According to r2SCAN+SOC, electrons in LaGaO3 (Pm-3m) has a peak thermoelectric power factor per relaxation time at 300 K of 6.3 ×10¹⁰ W/(m K² s), a peak thermoelectric power factor per relaxation time at 600 K of 16 ×10¹⁰ W/(m K² s) and a peak thermoelectric power factor per relaxation time at 900 K of 24 ×10¹⁰ W/(m K² s). According to r2SCAN+SOC, electrons in Ca3WO6 (P21/c) has a peak thermoelectric power factor per relaxation time at 300 K of 9.9 ×10¹⁰ W/(m K² s), a peak thermoelectric power factor per relaxation time at 600 K of 23 ×10¹⁰ W/(m K² s) and a peak thermoelectric power factor per relaxation time at 900 K of 27 ×10¹⁰ W/(m K² s). At the HSE06+SOC level, electrons in BaPtF (R-3m) shows a maximum power factor per unit relaxation time (PF/τ) for Seebeck magnitudes ≥ 100 μV/K at 600 K of 7.0 ×10¹⁰ W/(m K² s) and a maximum power factor per unit relaxation time (PF/τ) for Seebeck magnitudes ≥ 100 μV/K at 900 K of 17 ×10¹⁰ W/(m K² s). At the r2SCAN+SOC level, mobile holes (h⁺) in Engel's salt (KMgH9C2O10) (remark: The holes are so heavy that they may hop rather than move in bands, which the calculation assumes) shows a peak thermoelectric power factor per relaxation time at 300 K of 4.4 ×10¹⁰ W/(m K² s), a peak thermoelectric power factor per relaxation time at 600 K of 2.8 ×10¹⁰ W/(m K² s) and a peak thermoelectric power factor per relaxation time at 900 K of 2.2 ×10¹⁰ W/(m K² s).